Calculated properties

Compound & Space group & Case & Theory & Remark & Result \\
\hline
interstitial H near the interface of amorphous HfO2 on monolayer WSe2 & - & 4.0 Å into the amorphous HfO2 from interface 1, bonded to 1 O at charge +1, bonded to 2 Hf at charge -1 & r2SCAN+rVV10 & one site in one model; the same calculation in HSE06 missed its lab check & (+1/-1) charge transition level above the VBM of monolayer WSe2 0.84 eV \\
aqueous conversion of [Ti(C10H14N2O8)(H2O)2]²⁺ (square antiprismatic, singlet, ligand bound by 2 amine N and 4 carboxyl O, protonated at carboxyl O ×2) to [Ti(C10H14N2O8)(H2O)]²⁺ (capped trigonal prismatic, singlet, ligand bound by 2 amine N and 4 carboxyl O, protonated at carboxyl O ×2) & - & balanced by liquid water; ligand, in any protonation state: ethylenediaminetetraacetate & ωB97M-V/SMD//B3LYP-D4 with 12 explicit outer waters and a learned potential's vibrations & not checked against measurements; unsure by about 10 kJ/mol; a species often fell apart among outer waters & ΔG° at 25 °C 16.0 kJ/mol \\
cubic diamond (carbon) & - & Ag_C center, charge -2, spin 1/2, about Cs symmetry, nucleus: C with 4 C at 1.52 to 1.55 Å, 2.32 Å from the atom with the most spin, mean of 2 alike & r2SCAN on HSE06 geometries & in a test radical the isotropic part was over 25% off the all-electron value & ¹³C isotropic hyperfine parameter a_iso 36.6 MHz; dipolar ¹³C hyperfine coupling constant T (A∥ = a_iso + 2T) 3.37 MHz \\
gas-phase ion-pair formation e⁻ + TeMe(OtBu) → Te(OtBu)⁺ + CH3⁻ + e⁻ & - & - & r2SCAN-D4//ωB97X-D3(BJ) & not checked against measurements & thermochemical onset at 0 K 9.96 eV \\
S substituting for Sc at the coincidence interface of Al3Sc(111) with N-terminated wurtzite AlN(000-1) & - & substituting for Sc 1.3 Å from the interface plane, one solute atom per 1.16 nm², matched at 4:13 surface cells, rotated by 13.9°, AlN strained by 3.2% and 3.2% & DFT-r2SCAN & not checked against measurements; an idealized interface, with no sites tried inside the AlN; the solute relaxes over 1 Å off that site & E_seg vs. substitutional solute in bulk Al3Sc (E_seg < 0: segregation favored) -2.43 eV \\
silicon & - & Se_Si-Au_Si complex, charge +1, spin 1, about C3v symmetry, nucleus: Si with 4 Si at 2.35 to 2.36 Å, 5.92 Å from the atom with the most spin, mean of 6 alike & DFT-HSE06 & the ground state is unsure; the isotropic part lacks core polarization & ²⁹Si a_iso -10.9 MHz; anisotropic HF interaction constant b for ²⁹Si (defined by A∥ = a + 2b) -2.34 MHz \\
amorphous Si3N4 with NH2 and NH surface densities of 4.3 and 4.3 nm⁻² & - & etch step (*N)2(*NH)SiF + HF(g) + HF(g) → (*N)(*NH)SiF2 + *NH + HF(g) (HF breaking the Si-N back bond (to *N), with a second HF as the proton's relay), central Si with r(Si–F) = 1.61 Å and r(Si–N) = 1.70, 1.78, 1.82 Å before reaction, scissile bond 1.78 Å, A_cell = 1.16 nm² & RPBE//r2SCAN+rVV10 & not checked against measurements; a proton is already shared or passed in the adsorbed state; one patch of a glass that a learned potential made; one site of one small amorphous model; the surface is metastable, as it has a lower form & energy change on co-adsorbing the two unreacted molecules (negative means bound) -1.05 eV \\
beta-Ga2O3 & C2/m & In on Ga's site next to a vacancy of O, charge +1, spin 1/2, on the Ga site with 4 O at a mean 1.84 Å and the O site with 3 Ga at a mean 1.91 Å, about Cs symmetry, nucleus: O with 3 Ga at 1.85 to 1.90 Å, 3.37 Å from the atom with the most spin, mean of 2 alike & DFT-HSE06 & this charge is never the stable one & p-projected spin magnetization within the atom's PAW sphere 0.013 electrons \\
α-cristobalite SiO2(101) with 4.9 single silanols per nm² & - & reaction Zn-O-H* + ZrCl4 → Zn-O-ZrCl3* + HCl (next cycle's ligand exchange; following O-H* + ZnMe2 → O-ZnMe* + CH4 and then O-ZnMe* + H2O → O-Zn(OH)* + CH4; the grafted Zn is bonded to one O and one OH of the surface), 1.63 nm² cell & transition-state theory on HSE06-D3(BJ)//r2SCAN+rVV10 with a ωB97M-V cluster correction & r2SCAN+rVV10 missed its lab check on barriers; the products lie above the transition state & log_10 k(100 °C) for barrier crossing by the adsorbed reactant (k in s⁻¹) -4.1; log_10 k(200 °C) for barrier crossing by the adsorbed reactant (k in s⁻¹) -0.4; log_10 k(300 °C) for barrier crossing by the adsorbed reactant (k in s⁻¹) 2.0; log_10 k(400 °C) for barrier crossing by the adsorbed reactant (k in s⁻¹) 3.7 \\
Al4 As1 Sb3 & P-43m & Ti_i center, ordered alloy & DD-RSH-CAM & a lower state may be missing; a further charge may be stable; this method missed its lab check & maximum stable charge state 2 e; lowest thermodynamically stable charge state 0.00 e \\
gallium arsenide & - & Cr_Ga center, most stable configuration of each charge state & DFT-HSE06 & - & hydrostatic strain-induced shift in formation energy for charge state q = +1 at ΔV/V = -1.5%, with E_F at the valence band maximum 9 meV; hydrostatic strain-induced shift in formation energy for charge state q = +1 at ΔV/V = +1.5%, with E_F at the valence band maximum -10 meV; ΔE_form (-1% strain, uniaxial stress ∥ [110], q = +1, E_F at VBM, most stable orientation) 61 meV; ΔE_form (+1% strain, uniaxial stress ∥ [110], q = +1, E_F at VBM, most stable orientation) 28 meV \\
the gas-phase dissociative electron attachment e⁻ + VO(OEt)3 → VO(OEt)2 + OEt⁻ & - & - & ωB97M-V//ωB97X-D3(BJ) & not checked against measurements & thermochemical onset at 0 K 1.84 eV \\